Calculated properties

reaction Al(CH3CH(CH2)CH3)(CH3CH(CH3)O)* → Al(CH3CH(CH3)O)* + CH3CH(CH2)CH3* on Al-terminated γ-TiAl(110) by r2SCAN+rVV10//rev-vdW-DF2 (remark: this method puts whole depositions too far uphill; the slab's lower magnetic state isn't used) => energy of reaction with all species adsorbed separately 0.99 eV
EtNH2 adsorbed on bare Mo(110), molecular adsorbate, areal density 0.89 nm⁻² by rev-vdW-DF2 => shortest bond from adsorbate N to surface Mo 2.29 Å
substrate-free Hf<sub>0.5</sub>Zr<sub>0.5</sub>O<sub>2</sub> film with a thickness of 6 cation layers, cut parallel to the (100) plane of the polar Pca21 crystal, polar along c, Hf and Zr ordered in alternate layers, after adsorption of 3 H<sub>2</sub>O on each face of the 26 Å² cell by one-shot HSE06 on r2SCAN+rVV10 orbitals and geometries (remark: not checked against measurements; some molecules are loosely bound and turn easily; sensitive to the arrangement of H) => ionisation potential shift relative to the clean slab (measured from the bulk valence band maximum, averaged over the two faces) -1.99 eV
α-quartz SiO2(0001) with 9.7 geminal silanols per nm², etch step (*O)2Si(OH)2 + HF(g) → (*O)SiF(OH)2 + *OH (HF breaking the Si-O back bond, with a neighbouring group of the surface as the proton's relay), 1.44 nm² cell by rev-vdW-DF2//r2SCAN+rVV10 (remark: r2SCAN+rVV10 missed its lab check on barriers; a higher saddle may lie on the way) => ΔE‡ relative to the adsorbed state 1.79 eV, E<sub>TS</sub> relative to the separated reactants 1.25 eV, reverse reaction barrier 0.66 eV
monoclinic HfO<sub>2</sub>, oxygen divacancy (V<sub>O</sub>–V<sub>O</sub>), lowest formation energy configuration for each q by r²SCAN (remark: not checked against measurements) => relaxation volume in charge state 0 -2.5 Å3, strain derivative of the formation energy in charge state 0 under tensile biaxial strain in the (001) plane -7 meV/%, dE_f/dε (uniaxial stress ∥ [100], tensile ε > 0, q = 0) 4 meV/%
substitutional Ge on one Al site 4.0 Å below the Al-terminated Al<sub>3</sub>Ti(110) surface by rev-vdW-DF2 => Ge z-coordinate relative to the top atoms of the clean slab (positive towards vacuum) -3.97 Å, Ge displacement from the ideal lattice site 0.00 Å, distance from the germanium atom to its nearest titanium neighbor 2.62 Å, distance from the germanium atom to its nearest aluminum neighbor 2.89 Å, Bader charge on Ge -1.15 e, max. host atom displacement 0.09 Å
non-crystalline In-Zn oxide of metal composition In:Zn = 1:1, O atom (bonded to 3 In and 1 Zn; 3.16 Å from the defect) at interstitial H (charge +1; as a hydroxyl; nearest metals Zn at 2.4 Å, In at 2.5 Å, Zn at 2.6 Å, In at 2.7 Å and Zn at 2.7 Å) by r²SCAN (remark: not checked against measurements; a learned potential made the glass; includes a lasting rearrangement of the glass; without the cell's charged background, about 0.2 eV higher per unit of positive charge; with the core hole its sign may differ) => O 1s binding energy shift without final-state effects, relative to the O average in the defect-free film 0.57 eV, initial-state oxygen 1s core-electron binding energy minus that of the same atom without the defect 0.09 eV
an extra Mo atom in hydrogenated amorphous silicon nitride (SiN:H) with 20% H, charge +1, mean over cells by DD-PBE0 on r2SCAN geometries (remark: not checked against measurements; the glass is a bond-switching model; an electronic state is unsure; a lower path may be missing; a saddle is unconfirmed) => diffusion barrier for 10 Å of travel starting at the global-minimum site 2.91 eV
alpha-GaN, Si-on-N substitution (Si<sub>N</sub>), N↑ − N↓ equivalent to 1 μB at q = +4 and 0 μB at q = +3, higher-lying local minimum at q = +4 by HSE (remark: it has rearranged away from the named sites; one charge is never the lowest (negative U); the same atoms are lower as another defect; an unsure charge correction) => transition level (4+/3+) above E<sub>v</sub> 0.65 eV, transition level (4+/3+) below E<sub>c</sub> 2.56 eV
amorphous Si<sub>3</sub>N<sub>4</sub>, surface groups: 4.3 NH<sub>2</sub>/nm² + 4.3 NH/nm², reaction [C5H7O2]* + Mo(PhEt)2 → [C5H7O2]Mo(PhEt)* + PhEt (Mo(PhEt)2 = bis(ethylbenzene)molybdenum) at a full inhibitor layer of acetylacetone (enol) (bound by Hacac + NH2* → C5H7O2* + NH3; 3.4 per nm²), less one molecule per cell,, A = 1.16 nm², P = 10 Pa by transition-state theory on r2SCAN+rVV10 (remark: not checked against measurements; crowded by its periodic images; from a constrained structure, not a true saddle; its edge-sharing tetrahedra may be unusually reactive; one patch of a glass that a learned potential made; the slab has a lower form; the top may be a constrained point on the way into the layer; with estimated vibrations) => log10 of the net rate per site in s⁻¹ at 150 °C, ignoring competing reactions -9.4, log10 of the net rate per site in s⁻¹ at 250 °C, ignoring competing reactions -8.2, log10 of the net rate per site in s⁻¹ at 350 °C, ignoring competing reactions -7.3
gas-phase DEA reaction WH<sub>2</sub>F<sub>3</sub> + e⁻ → WHF<sub>3</sub> + H⁻ by r2SCAN-D4//ωB97X-D3(BJ) (remark: not checked against measurements) => E<sub>th</sub> (thermochemical, 0 K) 1.58 eV
gas-phase dissociative ionization e⁻ + LaCl2(NHMe) → LaCl2⁺ + NHMe + 2 e⁻ by ωB97M-V//ωB97X-D3(BJ) (remark: not checked against measurements) => E<sub>th</sub> (thermochemical, 0 K) 9.86 eV